First-principles data

single I_Si defect in the first atomic layer of Ti5Si3(0001) (Si/Ti termination), optimized geometry has I off its nominal site by BEEF-vdW on rescaled rev-vdW-DF2 geometries (remark: the same calculation in rev-vdW-DF2 missed its lab check on pure metals; reference state: run without spin, though it may be magnetic) -> segregation energy (from the like site 5.1 Å deep, negative if this site is favored) -3.69 eV